Calculated properties

- BiLiRuTi in F$\bar{4}$3m, in the unit cell of LiTiRuSb: HSE06 calculated smallest direct gap 1.989 eV
- Al$_4$CoCu in R$\bar{3}$m, in the unit cell of PtCuAl$_4$: PBEsol+DMFT maximum PM-phase persistent d-shell moment 0.140 μB, maximum short-time (τ = 0) d-shell moment 1.328 μB, quasiparticle mass enhancement factor m*/m$_b$ 1.173
- BaBrHO in P6$_3$mc: HSE06+BSE refractive index at 589 nm including excitonic effects 1.882
- BrF$_2$Rb in R$\bar{3}$m, -1.5% equibiaxial strain in (0001): HSE06 (remark: without LO-TO splitting) highest optical phonon frequency at Γ 477 cm⁻¹
- WPtCu in P-6m2: PBEsol Debye characteristic temperature from elastic data 361.4 K
- LuN$_2$OTa in Pmc2$_1$: PBEsol shear sound speed (polycrystalline) 2.951 km/s, Debye characteristic temperature from elastic data 424.2 K
- Mg5SSe4 in I4/mmm, +0.75% biaxial strain in the (001) plane: BLYP average volume per atom 22 A^3/atom
- AgAsBa$_2$ in R$\bar{3}$m: AM05 calculated smallest direct gap 0.783 eV
- AgPd in P4/nmm, (2,2) superlattice: PBEsol phonon-limited in-plane resistivity ρ$_{ab}$ at 300 K 3.880 μΩ-cm, phonon resistivity ρ$_{ph}$ parallel to c at T = 300 K 4.426 μΩ-cm, electron-phonon coupling constant λ 0.140, electronic MFP λ$_e$ (T = 300 K) 26.63 nm
- gallium sesquitelluride in R$\bar{3}$m: rVV10 (remark: without LO-TO splitting) highest optical phonon frequency at Γ 154 cm⁻¹
- Cu$_3$Ti$_5$ in P4/mmm: r2SCAN+rVV10 E$_f$ -0.1 eV per atom
- HfO$_5$Sc$_2$ in C2/c: r2SCAN (remark: without LO-TO splitting) highest optical phonon frequency at Γ 748 cm⁻¹
- CuS$_6$Y$_3$ in P$\bar{1}$: B3LYP calculated smallest direct gap 1.282 eV
- NiPt$_2$ in I4/mmm: r2SCAN net magnetic moment μ 0.6 μB per atom
- ZrSnO4 in I-4m2: AK13 calculated smallest direct gap 4.679 eV
- Al$_3$In$_2$N$_3$P$_2$ in R3m, in the unit cell of Ga$_2$Al$_3$N$_3$P$_2$: PBEsol (remark: without LO-TO splitting) highest optical phonon frequency at Γ 780 cm⁻¹
- F$_6$FeRb in R$\bar{3}$m, in the unit cell of RbRuF$_6$: vdW-DF2 net magnetic moment μ 0.4 μB per atom
- AgAu$_2$CuIn$_2$ in P$\bar{4}$m2: r2SCAN+SOC near-Fermi-level density of states (DOS, window half-width ≈ 0.2 eV) 0.368 states/eV per atom
- diindium selenide in P$\bar{3}$m1: HSEsol+SOC average volume per atom 27 A^3/atom
- Pb$_4$SSr$_2$Te$_5$ in C2/m: HSE06 average volume per atom 34 A^3/atom
- N$_3$W$_2$Zr in R32: PBEsol lowest optical phonon frequency at Γ (imaginary shown as negative) 136.7 cm⁻¹, phonon-limited in-plane resistivity ρ$_{ab}$ at 300 K 30.92 μΩ-cm, phonon resistivity ρ$_{ph}$ parallel to c at T = 300 K 45.93 μΩ-cm, electron-phonon coupling constant λ 0.559, electronic MFP λ$_e$ (T = 300 K) 4.248 nm
- CaLi$_4$P$_2$ in R$\bar{3}$m: optB88-vdW calculated smallest direct gap 2.096 eV
- AgCu in R$\bar{3}$m: r2SCAN bulk resistivity at room temperature 3 μΩ-cm
- H$_6$KNaRbRh in P3m1: PBEsol E$_f$ -0.4 eV per atom